First-principles data

With r2SCAN meta-GGA, we obtain for nitrogen at the oxygen position (N_O) (4-fold site) in ordered Sn0.5Si0.5O2 [Cmmm] (12.5% N substitution) an a-axis lattice constant of 6.272 Å, a b-axis length of 6.477 Å, a cell length c of 2.963 Å, an average distance from the dopant site to its 4 nearest neighbors of 2.063 Å and a volume change per atom of 1.843 %.
Calculations on SnGeSeTe [R3m] with DFT (PBEsol) yield a theoretical bandgap energy of 0.39 eV.
Calculations on wurtzite Si0.5Ge0.5 [P6_3mc] with DFT (PBE) yield an a-axis lattice constant of 3.944 Å, a cell length c of 6.510 Å, a density of 3.815 g/cm^3, an average distance from each atom to its closest neighbor of 2.420 Å and a smallest separation between two non-hydrogen atoms of 2.420 Å.
Calculations on the (1 1 1) surface of NiSi2 [Fm-3m] (t_film = 9.4 Å) with DFT (PBE) yield an average DOS within approximately ±0.2 eV of the Fermi level of 0.366 states/eV per atom.
With DFT (PBEsol), we obtain for nitrogen at the oxygen position (N_O) in CaCl2-type GeO2 (biaxial ε∥ = -1% on (100), doping level 1/16) (remark: doubtful) a largest atomic spin magnetic moment of 0.298 μ_B.
With r2SCAN meta-GGA, we obtain for a neutral mercury-site vacancy (V_Hg) (site 4 of 4) in Hg2ZnTe3 [P1] (24-site supercell) an average displacement of first-nearest-neighbor atoms away from the defect site of -0.249 Å and a maximum atomic displacement in the host lattice of 0.285 Å.
Calculations on an atomically thin sheet of Sn3ZnO4 [Pmm2] (1L) with PBE+D3(BJ) (remark: doubtful) yield a valence band maximum below the vacuum level of 4.88 eV.
Calculations on the neutral cadmium self-interstitial (Cd_i) in brucite-type H2CdO2 (+1% biaxial strain in the (0001) plane of the ordered structure, 45-atom supercell, referenced to the pure elements) with r²SCAN+D3(BJ) (remark: doubtful: it includes the strain energy of another functional's geometry) yield a ΔEf of 2.30 eV.
With TPSS, we obtain for a neutral carbon vacancy (V_C) (site 1 of 2) in graphite (C) [P6_3/mmc] (vs. pure elements, 48 atoms/cell) (remark: doubtful: it includes the strain energy of another functional's geometry) a ΔEf of 8.01 eV.
With PET-MAD-S 1.6 (machine-learned potential), we obtain for ordered Hf0.8Ti0.2N [I4/mmm] (remark: without LO-TO splitting) an ω_max(Γ) of 614 cm^-1.
With DFT (PBE), we obtain for the (0001) surface of trigonal Te [P3121] (17.9 Å film) an EA of 4.96 eV. When Te (P3121) is measured, the electron affinity is 4.6 eV.
With MACE-MPA-0 (machine-learned potential), we obtain for PtNiGeSi [P2_1/m] a lowest Γ-point phonon frequency excluding acoustic modes (imaginary reported as negative) of 76.44 cm^-1.